r²SCAN+rVV10 run on (11-20) LiNbO3-type LiReO₃ surface, d_slab = 10.1 Å finished: workfunction = 4.70 eV
GAM run on C14 Laves phase ScTc2 (space group P63/mmc), (10-10) surface, 13.5 Å film (remark: doubtful: it includes the strain energy of another functional's geometry) finished: surface energy = 2.34 J m-2
DFT-HSE06 run on (100) orthorhombic Ca1 N2 Ti1 surface (space group #59), d_slab = 3.6 Å finished: calculated smallest direct gap = 3.218 eV
DFT-HSE06 run on B20 NiSi (space group P213), As substituting for Ni, 1 in 16 finished: D(E) averaged from about 0.4 eV below to about 0.4 eV above EF = 0.216 states/eV per atom
r²SCAN+rVV10 run on (100) orthorhombic Ca2 Ir2 Ni1 surface (space group #71), d_slab = 10.8 Å finished: workfunction = 3.40 eV
TM run on YPdTl (space group P31m), neutral Y-on-Pd antisite (next to 3 Tl and 6 Y), 27-atom cell, from the pure elements (remark: doubtful: it includes the strain energy of another functional's geometry) finished: energy of formation = 2.77 eV
r²SCAN+D3(BJ)-ATM run on WTiK2N4 (space group I-4), neutral titanium antisite on the potassium site (site 1 of 2), supercell of 40 atoms finished: total spin magnetic moment of the cell = 2.997 μB, maximum local spin moment = 1.632 μB
DFT-PBEsol run on Ni3InC (space group R-3m), Cl substituting for C, 1 in 7 finished: D(E) averaged from about 0.4 eV below to about 0.4 eV above EF = 0.456 states/eV per atom
DFT-PBEsol run on GeSi8C (space group R3m) finished: unit-cell parameter a = 3.713 Å, c lattice constant = 45.93 Å, density ρ = 2.810 g/cm^3, mean NN distance = 2.221 Å, min. internuclear distance = 1.908 Å
DFT-r2SCAN run on orthorhombic Ag1 Au3 La4 Si4 (space group #44) finished: ΔHf = -0.86 eV/atom
DFT-PBEsol run on cubic Cu1 Ni5 Se8 (space group #216) finished: ΔHf = -0.31 eV/atom
DFT-HSE06 run on (110) orthorhombic C1 N1 Ta2 surface (space group #36), d_slab = 12.4 Å finished: D(E) averaged from about 0.2 eV below to about 0.2 eV above EF = 0.328 states/eV per atom
DFT-r2SCAN run on Sr2Pd3CuZn4 (space group P-4m2), Al substituting for Zn (site 1 of 3), 25% Al finished: D(E) averaged from about 0.4 eV below to about 0.4 eV above EF = 0.395 states/eV per atom
DFT-HSE06 run on monoclinic Al1 Ga5 Sb6 (space group #6), Te(Sb) center (site 5 of 6), 1 in every 12 substituted finished: calculated largest eigenvalue gap in the neighborhood of the Fermi level = 0.530 eV, calculated highest occupied to lowest unoccupied eigenvalue gap = 0.000 eV
DFT-r2SCAN run on orthorhombic calcium silicon nitride (CaSiN₂) (space group #33), S(N) center (site 2 of 2), 1 in every 16 substituted finished: unit-cell parameter a = 5.509 Å, lattice parameter b = 7.194 Å, c lattice constant = 5.257 Å, average bond length at the dopant site (2 nearest neighbors) = 2.229 Å, per-atom volume change ΔV/V0 = 5.087 %
DFT-PBEsol run on monoclinic As4 Ga6 P1 Sb1 (space group #6), neutral Sb(As) center (site 4 of 4), pure-element reservoirs, 24-atom supercell finished: energy of formation = 0.70 eV
DFT-PBEsol run on rhombohedral Ga1 Mg3 (space group #166), neutral V(Ga) center (site 2 of 2), Mg-rich environment, 32 atoms per supercell finished: energy of formation = 1.01 eV
MACE-MPA-0 (machine-learned potential) run on trigonal As2 Cd2 K1 Rb1 (space group #164) finished: volume per atom = 32.2 Å³ per atom
MACE-MPA-0 (machine-learned potential) run on (100) orthorhombic Mg4 Sn3 surface (space group #71), d_slab = 8.1 Å finished: surface energy = 0.55 J m-2
mBEEF run on (10-11) rhombohedral Cr8 Ru5 surface (space group #166), d_slab = 3.9 Å finished: D(E) averaged from about 0.2 eV below to about 0.2 eV above EF = 1.019 states/eV per atom
DFT-PBEsol run on (001) monoclinic Gd1 P5 surface (space group #11), d_slab = 5.2 Å finished: maximum local spin moment = 6.830 μB
DFT-r2SCAN run on tetragonal Hf2 In1 N1 Ti1 (space group #123), neutral V(N) center, pure-element reservoirs, 30-atom supercell (remark: doubtful: it includes the strain energy of another functional's geometry) finished: energy of formation = 3.83 eV
rev-vdW-DF2 run on trigonal Co1 Hf6 Se2 (space group #157), Br(Se) center, 1 in every 6 substituted finished: D(E) averaged from about 0.4 eV below to about 0.4 eV above EF = 0.650 states/eV per atom
vdW-DF run on (100) tetragonal As2 Mn3 O2 Sr2 surface (space group #139), d_slab = 3.9 Å finished: workfunction = 2.51 eV
r²SCAN+D3(BJ) run on cubic Cu2 Mg1 Sc1 (space group #225), Sn(Mg) center, 1 in every 8 substituted finished: D(E) averaged from about 0.4 eV below to about 0.4 eV above EF = 0.526 states/eV per atom
DFT-HSE06 run on orthorhombic Al6 Co1 Cu3 Ni2 (space group #65) finished: D(E) averaged from about 0.4 eV below to about 0.4 eV above EF = 0.188 states/eV per atom, spin polarization near EF = -12.39 %, maximum local spin moment = 1.377 μB
DFT-HSE06 run on (110) NbO-type tungsten mononitride surface, d_slab = 12.5 Å finished: D(E) averaged from about 0.2 eV below to about 0.2 eV above EF = 0.330 states/eV per atom
HISS run on chalcopyrite CuBSe2 (space group I-42d), (110) surface, 3.7 Å film finished: calculated band-gap energy = 3.41 eV
DFT (LDA) run on monoclinic Ag1 Cr2 Cu1 S6 Sb1 (space group #5) finished: maximum local spin moment = 2.599 μB, harmonic average of the effective mass of holes over crystal directions = 0.715 m0
r²SCAN+D3(BJ) run on ZrPdIn2 (space group P4/mmm) finished: volume per atom = 19.3 Å³ per atom
DFT-PBEsol run on Ni6 Sc2 Si1, thin film exposing the (0001) face, roughly 11 angstroms thick, using the ordered phase's crystallographic axes, outermost nickel atoms replaced by platinum finished: workfunction = 4.83 eV
DFT-PBEsol run on Ir4Ag3 (space group Fmmm) finished: volume per atom = 15.2 Å³ per atom